{"compound": "PdCo₄", "space_group": "P3̄m1, No. 164", "method": "MEAM (force field)", "shear modulus (Hill average) [GPa]": 92.32, "Young's modulus (Hill average) [GPa]": 242.8, "elastic constant C11 [GPa]": 333.3, "elastic constant C12 [GPa]": 157.8, "elastic constant C13 [GPa]": 151.6, "elastic constant C33 [GPa]": 382.1}
{"compound": "Co₂IrCr", "space_group": "Cmcm, No. 63", "method": "PET-OMat-S (machine-learned potential)", "shear modulus (Hill average) [GPa]": 120.4, "Young's modulus (Hill average) [GPa]": 306.4, "Poisson's ratio (Hill average)": 0.273, "longitudinal speed of sound in a polycrystal [km/s]": 5.463, "transverse speed of sound in a polycrystal [km/s]": 3.053, "elastic Debye temperature [K]": 446.5}
{"compound": "Ge₅S₂Se₂Te", "space_group": "Cm, No. 8", "method": "MACE-MPA-0 (machine-learned potential)", "remark": "doubtful: it relaxed to a cell whose proportions differ from the given one's by over 8%", "shear modulus (Hill average) [GPa]": 13.19, "Young's modulus (Hill average) [GPa]": 33.48, "Poisson's ratio (Hill average)": 0.269, "longitudinal speed of sound in a polycrystal [km/s]": 2.923, "transverse speed of sound in a polycrystal [km/s]": 1.643, "elastic Debye temperature [K]": 188.1}
{"compound": "Pt₃Co₈", "space_group": "C2/m, No. 12", "method": "EAM (force field)", "shear modulus (Hill average) [GPa]": 54.29, "Young's modulus (Hill average) [GPa]": 149.3, "highest zone-centre vibration of the computed cell [cm⁻¹]": 268.7, "Poisson's ratio (Hill average)": 0.375, "longitudinal speed of sound in a polycrystal [km/s]": 4.506, "transverse speed of sound in a polycrystal [km/s]": 2.017}
{"compound": "ZnLi₂SiSeSTe₂", "space_group": "P1, No. 1", "method": "DFT-PBEsol", "shear modulus (Hill average) [GPa]": 15.39, "Young's modulus (Hill average) [GPa]": 40.67, "highest zone-centre vibration of the computed cell [cm⁻¹]": 474.2, "energy of mixing from Li2ZnSiSe2Te2 and Li2ZnSiS2Te2 in the C2 structure [meV/atom]": 1.294, "Poisson's ratio (Hill average)": 0.321, "longitudinal speed of sound in a polycrystal [km/s]": 3.765}
{"compound": "Au3AgIn5", "space_group": "I-4m2", "method": "PET-OMat-S (machine-learned potential)", "shear modulus (Hill average) [GPa]": 13.42, "Young's modulus (Hill average) [GPa]": 37.17, "elastic constant C11 [GPa]": 76.32, "elastic constant C12 [GPa]": 38.65, "elastic constant C13 [GPa]": 45.40, "elastic constant C33 [GPa]": 71.63}
{"compound": "BiCuAgSr₂As", "space_group": "Cm, No. 8", "method": "PET-OMat-S (machine-learned potential)", "shear modulus (Hill average) [GPa]": 25.95, "Young's modulus (Hill average) [GPa]": 64.84, "highest zone-centre vibration of the computed cell [cm⁻¹]": 193.8, "energy of mixing from Sr2AgCuAs2 and Sr2AgCuBi2 in the P-6m2 structure [meV/atom]": 18.04, "Poisson's ratio (Hill average)": 0.249, "longitudinal speed of sound in a polycrystal [km/s]": 3.461}
{"compound": "BaCaP2", "space_group": "P-6m2", "method": "DFT-r2SCAN", "shear modulus (Hill average) [GPa]": 28.16, "Young's modulus (Hill average) [GPa]": 70.36, "elastic constant C11 [GPa]": 85.82, "elastic constant C12 [GPa]": 36.77, "elastic constant C13 [GPa]": 21.74, "elastic constant C33 [GPa]": 89.67}
{"compound": "IrCo₃La₂", "space_group": "R3̄m, No. 166", "method": "MACE-MPA-0 (machine-learned potential)", "shear modulus (Hill average) [GPa]": 19.17, "Young's modulus (Hill average) [GPa]": 54.48, "highest zone-centre vibration of the computed cell [cm⁻¹]": 185.3, "energy of mixing from LaIr2 and LaCo2 in the Fd-3m structure [meV/atom]": -21.00, "Poisson's ratio (Hill average)": 0.420, "longitudinal speed of sound in a polycrystal [km/s]": 3.669}
{"compound": "Al₃GaAs₂SbP", "space_group": "Pm, No. 6", "method": "DFT-r2SCAN", "shear modulus (Hill average) [GPa]": 43.43, "Young's modulus (Hill average) [GPa]": 108.5, "energy of mixing from GaAl3As2Sb2 and GaAl3As2P2 in the Pm structure [meV/atom]": 28.76, "Poisson's ratio (Hill average)": 0.249, "Vickers hardness (empirical estimate) [GPa]": 6.559, "longitudinal speed of sound in a polycrystal [km/s]": 5.722}
{"compound": "Co3Pt2NiSi3", "space_group": "P3m1", "method": "SevenNet-0 (machine-learned potential)", "shear modulus (Hill average) [GPa]": 42.13, "Young's modulus (Hill average) [GPa]": 117.4, "elastic constant C11 [GPa]": 239.4, "elastic constant C12 [GPa]": 151.4, "elastic constant C13 [GPa]": 156.9, "elastic constant C33 [GPa]": 243.4}
{"compound": "Ru₄TiSiGe₂", "space_group": "Pmmm, No. 47", "method": "DFT-r2SCAN", "shear modulus (Hill average) [GPa]": 95.58, "Young's modulus (Hill average) [GPa]": 254.0, "energy of mixing from TiRu4Si3 and TiRu4Ge3 in the Pmmm structure [meV/atom]": 15.18, "Poisson's ratio (Hill average)": 0.329, "longitudinal speed of sound in a polycrystal [km/s]": 6.231, "transverse speed of sound in a polycrystal [km/s]": 3.147}
{"compound": "Cd₅SSe₄", "space_group": "I4̄m2, No. 119", "method": "Stillinger-Weber (force field)", "shear modulus (Hill average) [GPa]": 33.00, "Young's modulus (Hill average) [GPa]": 82.48, "elastic constant C11 [GPa]": 101.5, "elastic constant C12 [GPa]": 26.37, "elastic constant C13 [GPa]": 36.93, "elastic constant C33 [GPa]": 91.12}
{"compound": "LiNbO3-type TiZnO₃", "method": "optPBE-vdW", "shear modulus (Hill average) [GPa]": 67.71, "Young's modulus (Hill average) [GPa]": 179.0, "elastic constant C11 [GPa]": 296.5, "elastic constant C12 [GPa]": 149.0, "elastic constant C13 [GPa]": 101.9, "elastic constant C33 [GPa]": 232.9}
{"compound": "Pb2SnS2Te", "space_group": "P-3m1", "method": "DFT-PBEsol", "shear modulus (Hill average) [GPa]": 30.95, "Young's modulus (Hill average) [GPa]": 77.99, "elastic constant C11 [GPa]": 93.90, "elastic constant C12 [GPa]": 27.87, "elastic constant C13 [GPa]": 42.05, "elastic constant C33 [GPa]": 75.82}
{"compound": "ZnBaSeS", "space_group": "P2/m, No. 10", "method": "DFT-PBEsol", "shear modulus (Hill average) [GPa]": 14.14, "Young's modulus (Hill average) [GPa]": 36.24, "energy of mixing from BaZnSe2 and BaZnS2 in the P42/m structure [meV/atom]": -0.323, "Poisson's ratio (Hill average)": 0.282, "longitudinal speed of sound in a polycrystal [km/s]": 3.385, "transverse speed of sound in a polycrystal [km/s]": 1.865}
{"compound": "CaY2Ag6", "space_group": "P6/mmm", "method": "PET-OMat-S (machine-learned potential)", "shear modulus (Hill average) [GPa]": 16.94, "Young's modulus (Hill average) [GPa]": 46.18, "elastic constant C11 [GPa]": 101.2, "elastic constant C12 [GPa]": 74.29, "elastic constant C13 [GPa]": 30.41, "elastic constant C33 [GPa]": 66.34}
{"compound": "GaAuCa", "space_group": "C2/m, No. 12", "method": "PET-MAD-S 1.6 (machine-learned potential)", "shear modulus (Hill average) [GPa]": 24.80, "Young's modulus (Hill average) [GPa]": 66.10, "Poisson's ratio (Hill average)": 0.333, "longitudinal speed of sound in a polycrystal [km/s]": 3.534, "transverse speed of sound in a polycrystal [km/s]": 1.770, "elastic Debye temperature [K]": 212.8}
{"compound": "Nb₃Si₂", "space_group": "P4/mbm, No. 127", "method": "PET-OMAD-S (machine-learned potential)", "shear modulus (Hill average) [GPa]": 93.66, "Young's modulus (Hill average) [GPa]": 238.1, "elastic constant C11 [GPa]": 298.8, "elastic constant C12 [GPa]": 126.1, "elastic constant C13 [GPa]": 116.3, "elastic constant C33 [GPa]": 252.0}
{"compound": "Pd3Ni2", "space_group": "C2/c", "method": "SevenNet-l3i5 (machine-learned potential)", "shear modulus (Hill average) [GPa]": 42.63, "Young's modulus (Hill average) [GPa]": 118.6, "Poisson's ratio (Hill average)": 0.391, "longitudinal speed of sound in a polycrystal [km/s]": 4.763, "transverse speed of sound in a polycrystal [km/s]": 2.016, "elastic Debye temperature [K]": 282.7}
{"compound": "InHf₂N", "space_group": "R3m, No. 160", "method": "PET-OMat-S (machine-learned potential)", "shear modulus (Hill average) [GPa]": 81.38, "Young's modulus (Hill average) [GPa]": 204.5, "elastic constant C11 [GPa]": 258.9, "elastic constant C12 [GPa]": 83.51, "elastic constant C13 [GPa]": 86.16, "elastic constant C33 [GPa]": 232.1}
{"compound": "FrK2AgAu2Bi2", "space_group": "C2/m", "method": "DFT-PBEsol", "shear modulus (Hill average) [GPa]": 11.09, "Young's modulus (Hill average) [GPa]": 28.17, "highest zone-centre vibration of the computed cell [cm⁻¹]": 169.0, "energy of mixing from FrK2Au3Bi2 and FrK2Ag3Bi2 in the R-3m structure [meV/atom]": -5.999, "Poisson's ratio (Hill average)": 0.270, "longitudinal speed of sound in a polycrystal [km/s]": 2.119}
{"compound": "ZrMgN₂", "space_group": "R3̄m, No. 166", "method": "DFT-PBEsol", "shear modulus (Hill average) [GPa]": 131.5, "Young's modulus (Hill average) [GPa]": 320.1, "elastic constant C11 [GPa]": 437.8, "elastic constant C12 [GPa]": 100.2, "elastic constant C13 [GPa]": 71.87, "elastic constant C33 [GPa]": 348.0}
{"compound": "TaNbCoSi2", "space_group": "Imm2", "method": "PET-OMat-S (machine-learned potential)", "shear modulus (Hill average) [GPa]": 127.2, "Young's modulus (Hill average) [GPa]": 317.2, "energy of mixing from Nb2CoSi2 and Ta2CoSi2 in the Immm structure [meV/atom]": -1.637, "Poisson's ratio (Hill average)": 0.247, "longitudinal speed of sound in a polycrystal [km/s]": 6.452, "transverse speed of sound in a polycrystal [km/s]": 3.739}